When MoN$_{3}$NbTi in Amm2 (-1.6% (001) biaxial strain) is calculated with r²SCAN, the maximum first-shell Nb–neighbour separation r$_{max}$ is 2.180 Å and the relative change in the (001) interplanar spacing is 0.838 %.
We ran PBE+D3(BJ) on MoNb$_{2}$Se$_{8}$W in Imm2 (-4.5% (010) biaxial strain) and found that its maximum first-shell Nb–neighbour separation r$_{max}$ is 2.560 Å and its relative change in the (010) interplanar spacing is 1.905 %.
When NbO$_{4}$Ta in P2$_{1}$/c (+2.4% (100) biaxial strain) is calculated with r²SCAN, the maximum first-shell Nb–neighbour separation r$_{max}$ is 2.116 Å and the relative change in the (100) interplanar spacing is -2.279 %.
When NbO$_{4}$V in Cmmm (-0.8% (001) biaxial strain) is calculated with PBEsol, the maximum first-shell Nb–neighbour separation r$_{max}$ is 2.002 Å and the relative change in the (001) interplanar spacing is 0.756 %.
We ran PBEsol on K3TaNb2O9 in Cmmm (+0.5% uniaxial strain along [010]) and found that its maximum first-shell Nb–neighbour separation r$_{max}$ is 1.997 Å and its mean ε$_{trans}$ is -0.128 %.
When Ti2Nb2CN3 in Pmmm (+1% biaxial strain in the (100) plane) is calculated with PBEsol, the maximum first-shell Nb–neighbour separation r$_{max}$ is 2.202 Å and the relative change in the (100) interplanar spacing is -0.617 %.
When NbMoO5 in Amm2 (-1.2% biaxial strain in the (001) plane) is calculated with PBEsol, the maximum first-shell Nb–neighbour separation r$_{max}$ is 2.008 Å and the relative change in the (001) interplanar spacing is 1.408 %.
We ran PBE+D3(BJ) on MoNbS$_{8}$Sn$_{2}$ in Pmm2 and found that its maximum first-shell Nb–neighbour separation r$_{max}$ is 2.473 Å.
When Nb$_{2}$O$_{10}$TaV in P1 (-1.5% (010) biaxial strain) is calculated with PBE, the maximum first-shell Nb–neighbour separation r$_{max}$ is 2.226 Å and the relative change in the (010) interplanar spacing is 1.529 %.
When NbSi$_{2}$Ti in Pmmm is calculated with LDA, the maximum first-shell Nb–neighbour separation r$_{max}$ is 2.898 Å.
We ran PBE on AsNb$_{3}$P$_{2}$ in Imm2 (-2% strain applied along the [100] axis) and found that its maximum first-shell Nb–neighbour separation r$_{max}$ is 2.628 Å and its mean ε$_{trans}$ is 0.734 %.
When GeNbSiTi in Pmm2 (+1% (001) biaxial strain) is calculated with r²SCAN, the maximum first-shell Nb–neighbour separation r$_{max}$ is 3.148 Å and the relative change in the (001) interplanar spacing is -0.864 %.
When B$_{4}$NbTi$_{3}$ in Pm (-1.2% (010) biaxial strain) is calculated with PBE, the maximum first-shell Nb–neighbour separation r$_{max}$ is 2.529 Å and the relative change in the (010) interplanar spacing is 0.440 %.
When Mo$_{2}$NbW$_{2}$ in Fmmm is calculated with PBEsol, the maximum first-shell Nb–neighbour separation r$_{max}$ is 3.217 Å.
We ran r²SCAN on CNNbTa in Pmm2 (+1% strain applied along the [010] axis) and found that its maximum first-shell Nb–neighbour separation r$_{max}$ is 2.262 Å and its mean ε$_{trans}$ is -0.208 %.
When N$_{6}$NbTa$_{5}$ in Imm2 (-0.8% (001) biaxial strain) is calculated with PBE, the maximum first-shell Nb–neighbour separation r$_{max}$ is 2.067 Å and the relative change in the (001) interplanar spacing is 0.564 %.